DFT results

compound & space group & case & theory & remark & result \\
\hline
Mo(110), with half a layer of O in threefold hollows (2×1) & - & C atom (in C4H10Al; bonded to 2 H, C and Al; one of 2 alike) of reacted AlEt3 (split into C4H10Al (on O) and C2H5 (on Mo)), coverage 0.89 per nm² & PBEsol ΔSCF on r2SCAN+rVV10 geometries & its lab check passed, but had no case like this; other products may be lower & Fermi-referenced C 1s XPS binding energy calibrated to a single measured peak 283.25 eV \\
Sb substituting for one Al atom at a depth of 4.7 Å in Al-terminated θ-CuAl$_2$(001) & - & - & r2SCAN+rVV10 on rescaled rev-vdW-DF2 geometries & the same calculation in rev-vdW-DF2 missed its lab check on pure metals & E$_{form}$(Sb_Al) with respect to SbH$_3$(g) − 3/2 H$_2$(g) and solid Al -0.25 eV \\
reaction cyclo[CH2CH2CH2CHCH]* → cyclo[CH2CH2CHCHCH]* + H* on Si-terminated C49-TiSi2(021) (axes a < c < b) & - & - & harmonic transition-state theory on optB88-vdW//rev-vdW-DF2 & the same calculation in rev-vdW-DF2 missed its lab check on barriers & log10(k$_f$/s⁻¹) at 200 °C 1.5; log10(k$_f$/s⁻¹) at 300 °C 3.6; log10(k$_f$/s⁻¹) at 400 °C 5.1; log10 of the backward rate constant in site⁻¹ s⁻¹ at 300 °C and unit coverages 5.4; log10 of the reaction probability per incident gas molecule at 300 °C -4.0 \\
gas-phase ion-pair formation e⁻ + MoCl3(OEt) → MoCl3⁻ + OEt⁺ (rearranged) + e⁻ & - & - & B2GP-PLYP-D3(BJ)//ωB97X-D3(BJ) & not checked against measurements & E$_{th}$ (thermochemical, 0 K) 7.38 eV \\
amorphous oxide of In and Ga in the atomic ratio 3:1 & - & Ga atom (bonded to 4 O at 1.81 to 1.90 Å) (the higher in coupling of 2 such), defect-free, quenched sample 2 & r2SCAN meta-GGA & such values missed their lab check; a learned potential made the glass & ⁷¹Ga quadrupole coupling C_Q (eQV_zz/h) 16.0 MHz; η (EFG) 0.80 \\
gas-phase reaction Al(NEt2)3 → AlH(NEt2)2 + EtN=CHMe & - & - & PBE0-D3(BJ) & not checked against measurements & 298 K reaction enthalpy 152.3 kJ mol⁻¹; entropy of reaction, ΔS$_{rxn}$ (T = 298 K, P = 1 bar) 199 J/(mol K) \\
InGaZnO$_4$ (amorphous, quench rate = 3 K/ps) & - & O atom (bonded to 1 In, 1 Ga and 1 Zn; 2.60 Å from the defect) at an O vacancy holding one H (charge -1; as H on metal; the missing O was bonded to 1 In, 1 Ga and 2 Zn; nearest metals Ga at 1.2 Å, Ga at 1.7 Å, Ga at 2.8 Å, Zn at 3.0 Å and In at 3.3 Å) & r2SCAN meta-GGA & such values missed their lab check; a learned potential made the glass; it may ionize in a larger cell; metals trap two of the electrons, and in HSE06 such forms are almost never as stable as charge +1; the sign means little, as η is near 1 & nuclear quadrupole coupling constant C_Q of ¹⁷O 4.53 MHz; η (EFG) 0.99 \\
Ag & Fm-3m & jump of one solute W atom into a neighboring Ag vacancy, 2.9 Å jump with fractional vector 0, 0.5, 0.5 & PBEsol + a wind-force scattering model & the same calculation in r2SCAN missed its lab check; the functionals differ widely; not relaxed in its magnetic state & electromigration wind-force coefficient K, Z*$_{wind}$ × ρ, with j parallel to the jump vector (negative = force in the direction of electron flow) -853 uOhm cm \\
non-crystalline Si$_3$N$_4$ with 4.3 surface NH$_2$ and 4.3 surface NH per square nanometer & - & reaction N-H* + HfCl4 → N-HfCl3* + HCl at a full inhibitor layer of benzoic acid (bound by PhCOOH + NH2* → C7H5O2* + NH3; 4.3 per nm²), 1.16 nm² cell, gas at 10 Pa & transition-state theory on r2SCAN+rVV10 & not checked against measurements; from a constrained structure, not a true saddle; its edge-sharing tetrahedra may be unusually reactive; one patch of a glass that a learned potential made; the slab has a lower form; with estimated vibrations & lg(A/s⁻¹) for the forward reaction of the adsorbed reactant, T = 250 °C 10.8; log10 of the surface reaction rate constant relative to the adsorbed state, k in s⁻¹, T = 250 °C -18.1 \\
anatase TiO2 with 1 Mg for Ti and 1 O vacancy in 12 formula units & - & lowest arrangement found, stress-free, space group P1, the ideal anatase cell's axes a ≤ b, single domain at 0 K and fixed strain & r2SCAN+rVV10 with PBEsol's Born charges and ε∞ & this method missed its lab check & average static dielectric constant 35.2; a-axis static dielectric constant 41.9; static ε$_r$ along b 40.9; static dielectric tensor component ε$_{cc}$ 22.8 \\
wurtzite AlN doped with 8.33% B on the cation sites & - & (0001) film at -2% biaxial strain, one quasi-random Al44B4N48 cell & r2SCAN meta-GGA & not checked against measurements & static relative permittivity ε$_r$ normal to c at constant strain 7.78; static dielectric constant along c at fixed strain 9.46 \\
reaction NbH3(Cp)* → NbH2(Cp)* + H* on Si-terminated NbSi2(10-12) & - & - & harmonic transition-state theory on rev-vdW-DF2 & this method missed its lab check on barriers; the surface itself rearranges & log10(k$_f$/s⁻¹) at 200 °C 10.4; log10(k$_f$/s⁻¹) at 300 °C 10.9; log10(k$_f$/s⁻¹) at 400 °C 11.3; log10 of the backward rate constant in site⁻¹ s⁻¹ at 300 °C and unit coverages 5.7 \\
La$_2$PI$_2$ & #164 & r2SCAN structure & r2SCAN + Boltzmann transport with a constant mean free path & this method missed its lab check; without dispersion, so weakly bound layers or chains may lie too far apart; so anisotropic that a polycrystal's value can lie far from the mean; numerically unsure, as it hardly conducts in one direction & apparent carrier conc. n$_{Hall}$ at 295 K (from magnitude of avg. R$_H$) 0.892 ×10²² cm⁻³ \\
polar orthorhombic (Pca2_1) ZrO$_2$, Y on 6.25% of cation sites, Ti on 3.12% of cation sites, compensating O vacancies on 1.56% of O sites & - & stress-free, one quasi-random Zr29Y2TiO63 cell, single domain, axis 1 the long one and 3 along the polarization as counted from fluorite & r2SCAN+rVV10 & - & unrelaxed-ion elastic constant C33 420 GPa \\
gas-phase reaction SiHBr3 → SiHBr2 + Br & - & - & a collision-limit estimate on CCSD(T)//PBE0-D3(BJ) with Lindemann falloff & not checked against measurements & upper-limit log10 k (k in s⁻¹) at 300 °C with 100 Pa of N$_2$ as bath gas -18.8 \\
diamond cubic silicon & #227 & point defect Ag$_{\mathrm{Si}}$, charge 0, spin 1/2, about Cs symmetry, nucleus: Si with 3 Si at 2.33 to 2.35 Å and 1 Ag at 2.47 Å, with the most spin, mean of 2 alike & HSE06 hybrid DFT & not the lowest state that a search found; not HSE06's ground state; may be spin-contaminated; sensitive to the k-mesh; rough, as it's sensitive to the k-mesh; the isotropic part lacks core polarization & eigenvalue of A(²⁹Si) closest to zero -79.3 MHz; ²⁹Si principal hyperfine coupling constant (intermediate in magnitude) -80.8 MHz; silicon-29 hyperfine interaction along the principal axis of strongest coupling -177 MHz \\
aqueous WO$_2$(OH)-OWO$_2$OH + HF reaction (W–O cleavage, WO$_3$ cluster model) & - & 3 further explicit waters, etchant at 1 mol/L, an alternative to the lowest path found, a path on which the metal first binds the new group & ωB97M-V/SMD//B3LYP-D4 & this method missed its lab check; the metal has fewer neighbors than in many solids, so may react far more easily than its film; the metal may hold too few waters; ωB97M-V's barriers on metals are below measured ones; forms with a further bridge, which can be much lower, were left out & ΔG‡(25 °C, largest rise from reactants or any earlier minimum) 51.9 kJ mol⁻¹ \\
Rh(CH$_2$CHCH$_2$)(ads) → Rh(CH$_2$CHCH)(ads) + H(ads) on the Rh(211) surface & - & - & rev-vdW-DF2 & - & C–H distance in the transition state, breaking bond 1.65 angstrom; abs(ν$_{imag}$) at the TS, rigid slab 786 1/cm; net adsorbate charge at the transition state from Bader analysis -0.09 e; zero-point energy correction to the forward activation energy -0.13 eV \\
gas-phase reaction Si(CH3)3(OCH3) + SiF(OSiH3)3 → SiF(CH3)3 + Si(OCH3)(OSiH3)3 & - & second reactant: a molecular model of a fluoride; surface modeled: silica & transition-state theory with Eckart tunneling on r2SCAN-D4//ωB97X-D3(BJ) & not checked against measurements & log10 k at 100 °C (high-pressure limit, k in cm³ molecule⁻¹ s⁻¹) -30.6; log10 k at 200 °C (high-pressure limit, k in cm³ molecule⁻¹ s⁻¹) -27.7; log10 k at 300 °C (high-pressure limit, k in cm³ molecule⁻¹ s⁻¹) -25.8; log10 k at 400 °C (high-pressure limit, k in cm³ molecule⁻¹ s⁻¹) -24.5 \\
monolayer Ga$_2$Se$_3$ in the α-In$_2$Se$_3$ structure & - & at +4% biaxial strain, relaxed from a polar start, fourfold metal below and sixfold above & PBEsol with spin-orbit coupling & not checked against measurements & theoretical bandgap 0.74 eV \\
pristine α-Al$_2$O$_3$(0001) & - & Al atom (bonded to 3 C, and to O and Al of the surface) of intact adsorbed AlEt3, coverage 0.73 per nm² & PBEsol ΔSCF on r2SCAN+rVV10 geometries & not checked against measurements; at best metastable, as a reacted form is lower & Al 2p3/2 core-level shift relative to Al bonded to 3 C in gas-phase AlEt3 -0.64 eV \\
B1 magnesium oxide & - & nearest-neighbor V$_{\mathrm{O}}$–V$_{\mathrm{Mg}}$ pair, in its lowest form at each charge & DD-r2SCAN & not checked against measurements & (-1/-2) defect level above the top of the valence band 6.32 eV; dε(-1/-2)/dP, referenced to the VBM 18 meV/GPa; pressure coefficient of the (-1/-2) transition level relative to the conduction band, as depth below the CBM 46 meV/GPa \\
a-SiO$_2$ (4.1 OH/nm²) & - & reaction O-H* + Ru(cymene)(chd) → O-Ru(cymene)(chd·H)* (Ru(cymene)(chd) = (1,3-cyclohexadiene)(p-cymene)ruthenium) at a full inhibitor layer of acetic acid (bound by AcOH + OH* → C2H3O2* + H2O; 3.4 per nm²), 1.45 nm² cell, gas at 10 Pa & transition-state theory on HSE06-D3(BJ)//r2SCAN+rVV10 & not checked against measurements; no saddle was found; one patch of a glass that a learned potential made; the products lie above the transition state; the slab has a lower form; with estimated vibrations & base-10 logarithm of the per-site forward rate in s⁻¹ at 250 °C, assuming no reverse reaction -16.9 \\
amorphous In-Ga-Zn oxide (In:Ga:Zn = 5:1:3) & - & Zn atom (bonded to 4 O at 1.87 to 2.08 Å), defect-free, quenched sample 2 & LAK on r2SCAN geometries & such values missed their lab check; a learned potential made the glass & C_Q (e²qQ/h) of ⁶⁷Zn -22.7 MHz \\